## BeCdGeO4 (I-4, No. 82)
DFT-r2SCAN results
mean electron mass: 0.33 electron masses

## Sr3Ta2O8 (R-3m), +2% uniaxial strain along [1-100], other dimensions held
DFT-r2SCAN results
mean electron mass: 0.44 electron masses